First-principles data

According to DFT-PBEsol, IrPt3 (space group No. 221) has a density of 21.90 g/cm³, a mean distance to the closest neighbouring atom of 2.752 Å, a lattice constant a of 3.892 Å, a mean nearest-neighbour (NN) distance of platinum for a coordination number of 12 of 2.752 Å and a mean nearest-neighbour (NN) distance of iridium for a coordination number of 12 of 2.752 Å.
At the r²SCAN+rVV10 level, Cs3KAg2SbBi (space group No. 6) shows an electron band mass of 0.24 m₀.
According to DFT-PBE, Co2Ni3Cu2 (space group No. 160) has a DOS near EF (about ±0.2 eV) of 1.035 states/eV per atom, a DOS spin polarization near EF of -65.93 % and a maximum local spin moment of 1.774 μ_B.
According to DFT-PBE, a neutral Nb vacancy (3-fold site) in TaNbCN (space group P3) (36-atom cell, from the pure elements) has a formation energy of 4.27 eV.
According to DFT (LDA), the (11-20) surface of ordered InP0.5Sb0.5 (space group No. 160) (6.7 Å film) has a valence band maximum below the vacuum level of 4.92 eV.
At the DFT-PBE level, TaMoN (space group P4/nmm) shows a DOS near EF (about ±0.4 eV) of 0.289 states/eV per atom.
At the PBE+D3(BJ) level, a 2D form of bulk Janus 3R-MoSSe (5 layers) shows a cleaving energy of 0.68 J/m2.
At the DFT-PBEsol level, a S atom occupying a N lattice site (S_N) (site 8 of 8) in ordered Ge0.5Si2.5N4 (space group No. 6) (1 in 24) shows a calculated largest Eg near the Fermi energy of 3.160 eV and a calculated gap between the highest occupied and lowest unoccupied levels of 0.000 eV.
According to PBE0@PBE, a 2D form of HfSSe (space group No. 156) (1 layer) has a calculated minimum vertical band gap of 3.263 eV.
According to DFT-PBE, the (1 0 0) surface of Co2NiSi6 (space group No. 139) (7.6 Å film) has a mean distance to the closest neighbouring atom of 2.314 Å, a film thickness t from the outermost nuclear positions of 6.039 Å and a minimum interatomic distance of 2.266 Å.
At the DFT-r2SCAN level, AuYS2 (space group No. 156) shows a volume of 24.4 A^3/atom.
At the DFT-r2SCAN level, the (11-20) surface of Ga2Al2SbAs3 (space group R3m) (8.3 Å film) shows an EA of 4.00 eV.
At the DFT-PBEsol level, the (1 0 0) surface of germanium dioxide (space group No. 96) (5.0 Å film) shows a γ_surf of 0.46 J/m2.
According to DFT-r2SCAN, the (0001) surface of hcp silver (space group No. 194) (11.8 Å film) has a mean distance to the closest neighbouring atom of 2.888 Å, a film thickness t from the outermost nuclear positions of 9.551 Å and a minimum interatomic distance of 2.888 Å.
According to r²SCAN+SOC, the (1 0 0) surface of HfZrCu (space group No. 107) (9.5 Å film) has a DOS near EF (about ±0.2 eV) of 0.865 states/eV per atom.
At the DFT (LDA) level, a neutral H interstitial in CrSi (space group P213) (32-atom cell, Cr-rich) (remark: doubtful: it includes the strain energy of another functional's geometry) shows a formation energy of -0.36 eV.
According to PET-MAD-S 1.6 (machine-learned potential), TaNbAsP (space group Imm2) has a formation energy from the elements of -0.88 eV per atom.
At the PBE+D3(BJ) level, a 2D form of ordered InSe0.5S0.5 (space group No. 160) (1 layer) (remark: doubtful) shows a valence band maximum below the vacuum level of 6.28 eV.
According to DFT-r2SCAN, Al3B5As8 (space group No. 8) has a lattice constant a of 12.71 Å, a b-axis lattice constant of 3.581 Å, a unit-cell parameter c of 12.22 Å and an angle between the a and c axes of the conventional cell of 91.45 degrees.
According to DFT-PBEsol, Sn substituting for Sb in TiSb2 (space group I4/mcm) (1 in 16) has a substitution energy E_sub of 0.15 eV.
According to DFT-PBE, the (010) surface of SnGeO4 (space group P21/c) (7.0 Å film) has a mean distance to the closest neighbouring atom of 1.905 Å, a film thickness t from the outermost nuclear positions of 6.740 Å and a minimum interatomic distance of 1.822 Å.
At the DFT-r2SCAN level, the neutral Ce vacancy (V_Ce) (4-fold site) in CeOS (space group No. 156) (36-atom cell, from the pure elements) (remark: doubtful: it includes the strain energy of another functional's geometry) shows a formation energy of 8.27 eV.
According to DFT-PBE, the (1 0 0) surface of nadorite (PbSbO2Cl) (11.4 Å film) has an EA of 4.25 eV.
According to DFT-PBE, the neutral Ge vacancy (V_Ge) (site 7 of 8) in Ge2Sn (space group No. 156) (36-atom cell) has a mean outward relaxation of the nearest neighbours around the defect of -0.275 Å and a maximum change in position of a host atom of 0.601 Å.